Simulation summary

Q: What does r2SCAN meta-GGA give for PdP$_2$ (C2/c)?
A: The calculated band gap is 0.55 eV.
In the lab, PdP2 (C2/c) shows a band gap of 0.65 eV.

Q: What does DFT (PBEsol) give for MoKLiO$_4$ (I-4) (lattice parameters set to LiAgMoO$_4$ values)?
A: The calculated band gap is 4.49 eV.